gaseous GeMe3I, name: iodotrimethylgermane by G0W0@ωB97X-D3(BJ)//ωB97X-D3(BJ) (remark: not checked against measurements) => electron binding energy of occupied level 7, numbered downward from the highest with degenerate levels taken together 20.6 eV, electron binding energy of occupied level 8, numbered downward from the highest with degenerate levels taken together 22.4 eV, electron binding energy of occupied level 9, numbered downward from the highest with degenerate levels taken together 23.3 eV
NaCl-type BaO with 1 Ca substituted for Ba per 16 formula units, unstressed R3m cell, pseudocubic setting a ≤ b ≤ c, monodomain, constant strain, 0 K by r2SCAN+rVV10 with PBEsol's Born charges and ε∞ (remark: this method missed its lab check; a very soft mode makes the permittivity uncertain along one axis; the cell is polar, so this may be a frozen ferroelectric's response) => Tr(ε_static)/3 94.8, zero-frequency relative permittivity along a 94.8, static relative permittivity along the b axis 94.8, εc(0) 94.8
hydroxylated bixbyite In2O3(111), with 3.4 bridging OH per nm², F atom (in F5W; bonded to W; F-W 1.89 Å) of the adsorbed product of the step O-H* + WF6 → O-WF5* + HF, coverage 0.56 per nm² by r2SCAN ΔSCF on r2SCAN+rVV10 geometries (remark: not checked against measurements; the product may have lower forms; less sure, as electrons probably drifted into a level that the hole pulls down) => ΔBE(F 1s) vs. F bonded to W in WF6(g) -3.80 eV, F 1s core-level shift minus its initial-state part, relative to F bonded to W in gas-phase WF6 -1.16 eV
SiH2(NHtBu)2 adsorbed on a free monolayer of WSe2, non-dissociative adsorption, θ = 0.66 nm⁻² by RPBE-D3//r2SCAN+rVV10 (remark: not checked against measurements) => binding energy to the surface (negative if bound) -0.77 eV